formula & system & theory & remark & (+1/0) charge transition level above the VBM of Si$_{0.75}$Ge$_{0.25}$ [eV] \\
\hline
O-vacancy–Cl complex near the SiO$_{2}$/Si$_{0.75}$Ge$_{0.25}$(001) interface (Si$_{0.75}$Ge$_{0.25}$ strained to Si) & 0.3 Å into the Si0.75Ge0.25 from interface 1 & hybrid DFT (HSE06) & one site in one model; one charge is only metastable; this method missed its lab check & 0.94 \\